Simulation summary

We ran GGA-PBEsol on ZnCdV2O7 (C2) and found that its conduction-band effective mass is 1.83 m₀.
When Zn$_3$Cd$_3$SnGe$_5$As$_{12}$ (P1) is calculated with HSE (remark: doubtful: it includes the strain energy of another functional's geometry), the ΔE$_{mix}$ vs. P1 ZnCdGe$_2$As$_4$ and P1 ZnCdSn$_2$As$_4$ is 2.825 meV per atom.